Calculated properties

When gas-phase abstraction from Zn(CH₃)₂ by NH₂ to form Zn(CH₂)(CH₃) and NH₃ is calculated with transition-state theory with Eckart tunneling on PBE0-D3(BJ)//ωB97X-D3(BJ), the log₁₀[k∞(100 °C)/(cm³ molec⁻¹ s⁻¹)] is -14.4, the log₁₀[k∞(200 °C)/(cm³ molec⁻¹ s⁻¹)] is -14.1, the log₁₀[k∞(300 °C)/(cm³ molec⁻¹ s⁻¹)] is -13.8 and the log₁₀[k∞(400 °C)/(cm³ molec⁻¹ s⁻¹)] is -13.6.
We ran transition-state theory with Eckart tunneling on r2SCAN-D4//ωB97X-D3(BJ) on the ligand-exchange pathway from TaH₂Br₃ + AlH₃ to TaH₃Br₂ + AlH₂Br in the gas phase (remark: not checked against measurements; in ωB97M-V at 300 °C it's limited by collisions, so only an upper bound; overstated, as the saddle lies below the reactants; the pair may be trapped as a complex) and found that its log₁₀[k∞(100 °C)/(cm³ molec⁻¹ s⁻¹)] is -9.4, its log₁₀[k∞(200 °C)/(cm³ molec⁻¹ s⁻¹)] is -9.3, its log₁₀[k∞(300 °C)/(cm³ molec⁻¹ s⁻¹)] is -9.3 and its log₁₀[k∞(400 °C)/(cm³ molec⁻¹ s⁻¹)] is -9.3.
We ran transition-state theory with Eckart tunneling on ωB97M-V//ωB97X-D3(BJ) on the gas-phase ligand exchange via proton transfer MoBr₄ + (CH₃)₂NNH₂ → Mo(CH₃N(CH₃)NH)Br₃ + HBr (remark: this method missed its lab check on rates; overstated, as the saddle lies below the reactants) and found that its log₁₀[k∞(100 °C)/(cm³ molec⁻¹ s⁻¹)] is -12.7, its log₁₀[k∞(200 °C)/(cm³ molec⁻¹ s⁻¹)] is -13.2, its log₁₀[k∞(300 °C)/(cm³ molec⁻¹ s⁻¹)] is -13.4 and its log₁₀[k∞(400 °C)/(cm³ molec⁻¹ s⁻¹)] is -13.6.
We ran transition-state theory with Eckart tunneling on PW6B95-D3(BJ)//ωB97X-D3(BJ) on the gas-phase abstraction by CH₃ from Ru(cymene)(chd), giving Ru(cyclo[C(C(CH₃)₂)CHCHC(CH₃)CHCH])(chd) and CH₄ (chd: 1,3-cyclohexadiene, cymene: p-cymene) (remark: not checked against measurements) and found that its log₁₀[k∞(100 °C)/(cm³ molec⁻¹ s⁻¹)] is -15.8, its log₁₀[k∞(200 °C)/(cm³ molec⁻¹ s⁻¹)] is -15.4, its log₁₀[k∞(300 °C)/(cm³ molec⁻¹ s⁻¹)] is -15.0 and its log₁₀[k∞(400 °C)/(cm³ molec⁻¹ s⁻¹)] is -14.7.
We ran transition-state theory with Eckart tunneling on ωB97M-V//ωB97X-D3(BJ) on the gas-phase reaction MoCl₄ + HBr → MoBrCl₃ + HCl (remark: this method missed its lab check on rates) and found that its log₁₀[k∞(100 °C)/(cm³ molec⁻¹ s⁻¹)] is -20.6, its log₁₀[k∞(200 °C)/(cm³ molec⁻¹ s⁻¹)] is -18.9, its log₁₀[k∞(300 °C)/(cm³ molec⁻¹ s⁻¹)] is -17.7 and its log₁₀[k∞(400 °C)/(cm³ molec⁻¹ s⁻¹)] is -16.9.
We ran transition-state theory with Eckart tunneling on PW6B95-D3(BJ)//ωB97X-D3(BJ) on the silyl-transfer reaction CoCl₂ + SiHCl₃ → Co(SiCl₃)Cl + HCl in the gas phase (remark: not checked against measurements) and found that its log₁₀[k∞(100 °C)/(cm³ molec⁻¹ s⁻¹)] is -29.6, its log₁₀[k∞(200 °C)/(cm³ molec⁻¹ s⁻¹)] is -26.1, its log₁₀[k∞(300 °C)/(cm³ molec⁻¹ s⁻¹)] is -23.8 and its log₁₀[k∞(400 °C)/(cm³ molec⁻¹ s⁻¹)] is -22.1.
We ran transition-state theory with Eckart tunneling on PW6B95-D3(BJ)//ωB97X-D3(BJ) on the gas-phase protolysis WH(NH2)Cp2 + NH3 → W(NH2)2Cp2 + H2 (remark: the same calculation in ωB97M-V missed its lab check on rates) and found that its log₁₀[k∞(100 °C)/(cm³ molec⁻¹ s⁻¹)] is -39.5, its log₁₀[k∞(200 °C)/(cm³ molec⁻¹ s⁻¹)] is -34.1, its log₁₀[k∞(300 °C)/(cm³ molec⁻¹ s⁻¹)] is -30.5 and its log₁₀[k∞(400 °C)/(cm³ molec⁻¹ s⁻¹)] is -27.9.
We ran transition-state theory with Eckart tunneling on r2SCAN-D4//ωB97X-D3(BJ) on gas-phase HBr activation by Pt(CH₂CHCH₂)₂ through oxidative addition to yield PtH(CH₂CHCH₂)₂Br (remark: the same calculation in ωB97M-V missed its lab check on rates; may be far slower at low pressure) and found that its log₁₀[k∞(100 °C)/(cm³ molec⁻¹ s⁻¹)] is -17.8, its log₁₀[k∞(200 °C)/(cm³ molec⁻¹ s⁻¹)] is -16.8, its log₁₀[k∞(300 °C)/(cm³ molec⁻¹ s⁻¹)] is -16.1 and its log₁₀[k∞(400 °C)/(cm³ molec⁻¹ s⁻¹)] is -15.6.
When the ligand-exchange pathway from SiH₂F₂ + AlH₃ to SiH₃F + AlH₂F in the gas phase is calculated with transition-state theory with Eckart tunneling on r2SCAN-D4//ωB97X-D3(BJ) (remark: not checked against measurements; overstated, as the saddle lies below the reactants), the log₁₀[k∞(100 °C)/(cm³ molec⁻¹ s⁻¹)] is -10.8, the log₁₀[k∞(200 °C)/(cm³ molec⁻¹ s⁻¹)] is -11.3, the log₁₀[k∞(300 °C)/(cm³ molec⁻¹ s⁻¹)] is -11.6 and the log₁₀[k∞(400 °C)/(cm³ molec⁻¹ s⁻¹)] is -11.8.
We ran transition-state theory with Eckart tunneling on CCSD(T)//ωB97X-D3(BJ) on the gas-phase protolysis ReCl5 + N2H4 → Re(NH2NH)Cl4 + HCl (remark: the same calculation in ωB97M-V missed its lab check on rates; overstated, as the saddle lies below the reactants; strong spin-orbit coupling is left out; its basis overbinds saddles with such heavy atoms, so the barrier is probably too low) and found that its log₁₀[k∞(100 °C)/(cm³ molec⁻¹ s⁻¹)] is -9.4, its log₁₀[k∞(200 °C)/(cm³ molec⁻¹ s⁻¹)] is -9.5, its log₁₀[k∞(300 °C)/(cm³ molec⁻¹ s⁻¹)] is -9.9 and its log₁₀[k∞(400 °C)/(cm³ molec⁻¹ s⁻¹)] is -10.5.
When the gas-phase abstraction Ti(CH3CH(CH3)O)4 + OH → Ti(CH3CH(CH2)O)(CH3CH(CH3)O)3 + H2O is calculated with transition-state theory with Eckart tunneling on PBE0-D3(BJ)//ωB97X-D3(BJ) (remark: not checked against measurements; overstated, as the saddle lies below the reactants), the log₁₀[k∞(100 °C)/(cm³ molec⁻¹ s⁻¹)] is -9.6, the log₁₀[k∞(200 °C)/(cm³ molec⁻¹ s⁻¹)] is -10.3, the log₁₀[k∞(300 °C)/(cm³ molec⁻¹ s⁻¹)] is -10.8 and the log₁₀[k∞(400 °C)/(cm³ molec⁻¹ s⁻¹)] is -11.1.
When the gas-phase reaction Hf(MeCp)2(CH3)2 + Si(OH)(CH3)(OSiH3)2 → Hf(OSi(CH3)(OSiH3)2)(MeCp)(CH3)2 + MeCpH (second reactant: a molecular model of a silanol beside a methyl; surface modeled: a low-k organosilicate; MeCpH: 1-methylcyclopentadiene) is calculated with transition-state theory with Eckart tunneling on ωB97M-V//ωB97X-D3(BJ) (remark: not checked against measurements; part of the path wasn't followed, so the barrier may be higher), the log₁₀[k∞(100 °C)/(cm³ molec⁻¹ s⁻¹)] is -24.3, the log₁₀[k∞(200 °C)/(cm³ molec⁻¹ s⁻¹)] is -23.0, the log₁₀[k∞(300 °C)/(cm³ molec⁻¹ s⁻¹)] is -22.1 and the log₁₀[k∞(400 °C)/(cm³ molec⁻¹ s⁻¹)] is -21.4.
When the gas-phase oxidative addition Pt(CH3)2(cod) + SiH2Cl2 → Pt(SiH2Cl)(CH3)2(cod)Cl (cod: 1,5-cyclooctadiene) is calculated with transition-state theory with Eckart tunneling on PW6B95-D3(BJ)//ωB97X-D3(BJ) (remark: the same calculation in ωB97M-V missed its lab check on rates; part of the path wasn't followed, so the barrier may be higher; may be far slower at low pressure), the log₁₀[k∞(100 °C)/(cm³ molec⁻¹ s⁻¹)] is -26.9, the log₁₀[k∞(200 °C)/(cm³ molec⁻¹ s⁻¹)] is -24.5, the log₁₀[k∞(300 °C)/(cm³ molec⁻¹ s⁻¹)] is -22.8 and the log₁₀[k∞(400 °C)/(cm³ molec⁻¹ s⁻¹)] is -21.7.
We ran transition-state theory with Eckart tunneling on PW6B95-D3(BJ)//ωB97X-D3(BJ) on the gas-phase protolysis TaH2I3 + H2 → TaH3I2 + HI (remark: the same calculation in ωB97M-V missed its lab check on rates) and found that its log₁₀[k∞(100 °C)/(cm³ molec⁻¹ s⁻¹)] is -31.3, its log₁₀[k∞(200 °C)/(cm³ molec⁻¹ s⁻¹)] is -27.1, its log₁₀[k∞(300 °C)/(cm³ molec⁻¹ s⁻¹)] is -24.3 and its log₁₀[k∞(400 °C)/(cm³ molec⁻¹ s⁻¹)] is -22.3.
When the gas-phase ligand exchange Ru(dmpd)2 + AlCl3 → Ru(dmpd)Cl + Al(dmpd)Cl2 (dmpd: 2,4-dimethylpentadienyl) is calculated with transition-state theory with Eckart tunneling on PW6B95-D3(BJ)//ωB97X-D3(BJ) (remark: not checked against measurements; in ωB97M-V at 300 °C it's limited by the products' separation, so only an upper bound; overstated, as the saddle lies below the reactants), the log₁₀[k∞(100 °C)/(cm³ molec⁻¹ s⁻¹)] is -24.5, the log₁₀[k∞(200 °C)/(cm³ molec⁻¹ s⁻¹)] is -20.8, the log₁₀[k∞(300 °C)/(cm³ molec⁻¹ s⁻¹)] is -18.5 and the log₁₀[k∞(400 °C)/(cm³ molec⁻¹ s⁻¹)] is -16.8.
We ran transition-state theory with Eckart tunneling on PW6B95-D3(BJ)//ωB97X-D3(BJ) on the gas-phase reaction HfCp2Cl2 + SiH(OSiH3)3 → HfHCpCl2 + Si(OSiH3)3(cyclo[CHCHCHCHCH]) (second reactant: a molecular model of a hydride; surface modeled: silica) (remark: not checked against measurements) and found that its log₁₀[k∞(100 °C)/(cm³ molec⁻¹ s⁻¹)] is -39.6, its log₁₀[k∞(200 °C)/(cm³ molec⁻¹ s⁻¹)] is -34.8, its log₁₀[k∞(300 °C)/(cm³ molec⁻¹ s⁻¹)] is -31.6 and its log₁₀[k∞(400 °C)/(cm³ molec⁻¹ s⁻¹)] is -29.3.
We ran transition-state theory with Eckart tunneling on r2SCAN-D4//ωB97X-D3(BJ) on the gas-phase ligand exchange PtH2(CH3)Cp + SiH4 → PtH3Cp + SiH3CH3 (remark: not checked against measurements; part of the path wasn't followed, so the barrier may be higher; a far lower saddle may exist) and found that its log₁₀[k∞(100 °C)/(cm³ molec⁻¹ s⁻¹)] is -36.4, its log₁₀[k∞(200 °C)/(cm³ molec⁻¹ s⁻¹)] is -31.6, its log₁₀[k∞(300 °C)/(cm³ molec⁻¹ s⁻¹)] is -28.4 and its log₁₀[k∞(400 °C)/(cm³ molec⁻¹ s⁻¹)] is -26.2.
When the gas-phase reaction W(OH)₃F₃ + H₂O → W(OH)₄F₂ + HF is calculated with transition-state theory with Eckart tunneling on ωB97M-V//ωB97X-D3(BJ) (remark: this method missed its lab check on rates), the log₁₀[k∞(100 °C)/(cm³ molec⁻¹ s⁻¹)] is -22.6, the log₁₀[k∞(200 °C)/(cm³ molec⁻¹ s⁻¹)] is -20.8, the log₁₀[k∞(300 °C)/(cm³ molec⁻¹ s⁻¹)] is -19.6 and the log₁₀[k∞(400 °C)/(cm³ molec⁻¹ s⁻¹)] is -18.7.
When the gas-phase reaction HfCpCl3 + cyclo[CH2SiH2CH2SiH2] → Hf(CH2SiH2CH2SiH2(cyclo[CHCHCHCHCH]))Cl3 (second reactant: a molecular model of a carbosilane ring of two Si; surface modeled: a low-k organosilicate) is calculated with transition-state theory with Eckart tunneling on r2SCAN-D4//ωB97X-D3(BJ) (remark: not checked against measurements; another of the model's groups binds in the highest saddle, which may lie too low), the log₁₀[k∞(100 °C)/(cm³ molec⁻¹ s⁻¹)] is -43.3, the log₁₀[k∞(200 °C)/(cm³ molec⁻¹ s⁻¹)] is -37.6, the log₁₀[k∞(300 °C)/(cm³ molec⁻¹ s⁻¹)] is -33.8 and the log₁₀[k∞(400 °C)/(cm³ molec⁻¹ s⁻¹)] is -31.2.
We ran transition-state theory with Eckart tunneling on r2SCAN-D4//ωB97X-D3(BJ) on the gas-phase abstraction MoHCp(CO)3 + CH3 → MoCp(CO)3 + CH4 (remark: not checked against measurements; overstated, as the saddle lies below the reactants) and found that its log₁₀[k∞(100 °C)/(cm³ molec⁻¹ s⁻¹)] is -11.8, its log₁₀[k∞(200 °C)/(cm³ molec⁻¹ s⁻¹)] is -11.9, its log₁₀[k∞(300 °C)/(cm³ molec⁻¹ s⁻¹)] is -12.0 and its log₁₀[k∞(400 °C)/(cm³ molec⁻¹ s⁻¹)] is -12.0.
We ran transition-state theory with Eckart tunneling on ωB97M-V//ωB97X-D3(BJ) on the gas-phase oxidative addition RhCp(CO) + HF → RhHCpF(CO) (remark: this method missed its lab check on rates; may be far slower at low pressure) and found that its log₁₀[k∞(100 °C)/(cm³ molec⁻¹ s⁻¹)] is -15.0, its log₁₀[k∞(200 °C)/(cm³ molec⁻¹ s⁻¹)] is -14.6, its log₁₀[k∞(300 °C)/(cm³ molec⁻¹ s⁻¹)] is -14.4 and its log₁₀[k∞(400 °C)/(cm³ molec⁻¹ s⁻¹)] is -14.2.
We ran transition-state theory with Eckart tunneling on PW6B95-D3(BJ)//ωB97X-D3(BJ) on the gas-phase reaction MoH2Cp2 + cyclo[NHSiH2NHSiH2] → MoH(cyclo[NSiH2NHSiH2])Cp2 + H2 (second reactant: a molecular model of a silazane ring of two Si; surface modeled: silicon nitride) (remark: not checked against measurements; a structure keeps a stray imaginary mode) and found that its log₁₀[k∞(100 °C)/(cm³ molec⁻¹ s⁻¹)] is -47.1, its log₁₀[k∞(200 °C)/(cm³ molec⁻¹ s⁻¹)] is -40.3, its log₁₀[k∞(300 °C)/(cm³ molec⁻¹ s⁻¹)] is -35.9 and its log₁₀[k∞(400 °C)/(cm³ molec⁻¹ s⁻¹)] is -32.7.